Simulation summary

formula & method & calculated E$_g$ [eV] \\
\hline
alumotantite (AlTaO$_4$) & DFT (LDA) & 3.1 \\